Simulation summary

## Pr5Ge2Te2 in Cmce
r²SCAN+rVV10, with faces that a learned potential relaxed and DFT didn't results
formation energy of a 5 nm particle, from slabs that a learned potential relaxed and DFT didn't: -1.039 eV per atom

## Ti2Te in Pnma, (100) surface plane
r²SCAN results
work function: 3.78 eV

## K5CuO2S in P4/mmm
r²SCAN+rVV10 results
shear modulus: 13 GPa
Young's modulus: 34 GPa

## Bi2O2(TeO3) in Aem2, (100) surface plane
the study of adsorption in HSE06 (starting from r²SCAN's structures) results
adsorption energy of OH by HSE06: 2.13 eV

## BaBe2N2 in I4/mcm
the study of doping limits (r²SCAN, against HSE06's band edges) results
n-type doping limit below the conduction-band bottom: -1.22 eV

## Zr4Ga3C6 in P63/mmc
r²SCAN results
bulk modulus: 197 GPa

## YN in F-43m
r²SCAN results
net moment: 0.00 μB per atom

## Rb2SnO2 in P212121
r²SCAN results
calculated band gap: 2.54 eV

## Zr3Zn3N in Fd-3m, (110) surface plane
GGA-PBEsol results
surface energy: 2.01 J/m²

## Pb7Sn8NbTe16 in Cm
HSE results
calculated band gap: 0.00 eV

## Y2ZnS4 in Pnma
r²SCAN+rVV10 results
net moment: 0.00 μB per atom

## Gd3Ga5O12 garnet, Au at an interstitial site (Au_i)
r²SCAN results
volume that one added Au atom takes up: 27.2 Å³
change of the cell's net moment with one Au atom added: 1 μB

## orthorhombic CaVO3, bands: r2scan
r²SCAN results
width W of the frontier d bands: 2.27 eV
strongest hopping in the frontier d bands: 0.267 eV
spread of the frontier d orbitals' levels: 0.25 eV

## Cs12PbHg11Sb12Se36 in Cm
HSEsol results
energy of formation: -0.61 eV per atom

## zinc-blende beryllium selenide
r²SCAN+rVV10 results
density-of-states mass of the electrons: 0.81 mₑ
density-of-states mass of the holes: 1.88 mₑ
electrons' least distance to the next band, among the states near their edge: 1.57 eV
electron mass in the lightest direction: 0.35 mₑ
electron mass in the heaviest direction: 0.35 mₑ
distance from the electrons' edge to the other spin's: 0.00 eV

## Ge2Sb2S5 in P-3m1
r²SCAN+D4 results
energy of formation: -0.18 eV per atom

## Rh2As in Pnma, (101) surface
r²SCAN results
work function: 4.88 eV

## corundum-type Mg4Ta2O9 in P-3c1, interstitial Na
the study of a defect (r²SCAN, against HSE06's band edges, with one trapped carrier's self-interaction removed) results
defect's formation energy in mid-gap, under the growth that favours it: 0.66 eV
interstitial's formation energy in mid-gap, from its element: -0.23 eV

## Rh4In3Ga in P4/mmm, (111) surface plane
r²SCAN results
surface energy: 1.49 J/m²

## NaCaBi2 in P4/mmm
r²SCAN results
net moment: 0.00 μB per atom

## BaTi4(PO4)6 in R-3
HSE results
energy of formation: -2.77 eV per atom

## Ca4HfN4 in P-1
HSE results
calculated least direct gap: 2.27 eV
density: 4.34 g/cm³
energy above competing phases: -13 meV/atom

## CdAlSbSe in Pca21
DD-RSH-CAM with spin-orbit coupling results
calculated band gap: 1.87 eV

## TmCuW2O8 in P2/c
r²SCAN results
bulk modulus: 116 GPa

## NaDySe2 in R-3m
DD-r²SCANH results
remark: 4f levels left out
calculated band gap: 3.18 eV

## Sc32ZnSb31 in Im-3m, treated as non-magnetic
r²SCAN results
volume: 23.7 Å³ per atom

## VPd2 in Immm
r²SCAN results
bulk modulus: 178 GPa

## Y(SeH)2Br in P21/m
r²SCAN results
net moment: 0.00 μB per atom

## TlNd3Te2 in Pnma
r²SCAN results
shear modulus: 30 GPa
Young's modulus: 76 GPa

## SrCaN2 in C2/m, (401) surface plane
r²SCAN results
remark: may be polar
surface energy: 0.66 J/m²

## SrAl2Te4 in I422
r²SCAN results
energy of formation: -1.00 eV per atom

## Sc5Se3 in Pnma, (021) surface plane
r²SCAN results
surface energy: 0.79 J/m²